WC run on ZrSeTe, sheet, +2% uniaxial strain in its plane, at right angles to a shortest lattice vector, other dimensions held (remark: doubtful) finished: work function = 4.89 eV
PBEsol run on HfSiTe, freestanding sheet, +0.5% biaxial strain in its plane finished: work function = 4.68 eV
r²SCAN+rVV10 run on ZrVS4, freestanding sheet finished: work function = 6.22 eV
BLYP run on MoReTe4, freestanding sheet, +2.4% uniaxial strain along a shortest lattice vector finished: work function = 4.08 eV
PBE run on ZnIn2S4, freestanding sheet (remark: doubtful) finished: work function = 6.77 eV
PBE run on SnCdSeTe, freestanding sheet, on the lattice of SnGeSeTe (remark: doubtful) finished: work function = 3.82 eV
r²SCAN+rVV10 run on TiPtSTe3, freestanding sheet (remark: doubtful) finished: work function = 4.45 eV
LDA run on Zr2WSnSe8, freestanding sheet finished: work function = 5.43 eV
PBEsol run on ordered Hf0.5Zr0.5SnSe4, freestanding sheet, +1.2% uniaxial strain in its plane, at right angles to a shortest lattice vector finished: work function = 5.80 eV
LDA run on ordered NbW0.5Mo0.5S3Se, freestanding sheet, +0.75% biaxial strain in its plane finished: work function = 6.11 eV
PBEsol run on HfNbSeSTe2, sheet finished: work function = 4.76 eV
HSE06 run on AlVSe4, freestanding sheet (remark: doubtful: the step to a band edge, which was taken from another method's bands, may not hold here) finished: work function = 5.45 eV
WC run on TaVS2Se2, freestanding sheet, on the lattice of TaNbS2Se2 finished: work function = 5.13 eV
HSE06 run on SnGeBi4Se8, sheet, +2.4% biaxial strain in its plane (remark: doubtful) finished: work function = 6.02 eV
rev-vdW-DF2 run on NbWS4, sheet finished: work function = 6.11 eV
RPBE run on NbW2S3Se3, sheet (remark: doubtful) finished: work function = 5.42 eV
PBEsol run on HfSeTe, sheet finished: work function = 4.84 eV
PBE run on GeSc2SeTe3, freestanding sheet (remark: doubtful) finished: work function = 5.67 eV
r2SCAN run on PbSiCSn, freestanding sheet (remark: doubtful) finished: work function = 4.48 eV
MS2 run on NbSnSe2Te2, sheet (remark: doubtful) finished: work function = 4.99 eV
AM05 run on SrZrTe6, freestanding sheet (remark: doubtful) finished: work function = 4.42 eV
PBE run on Mo2TiS3Se3, freestanding sheet (remark: doubtful) finished: work function = 4.92 eV
MS2 run on Mo2ReS3Se3, sheet, +2% biaxial strain in its plane (remark: doubtful) finished: work function = 4.28 eV
WC run on TiTe2, freestanding sheet (remark: doubtful) finished: work function = 4.84 eV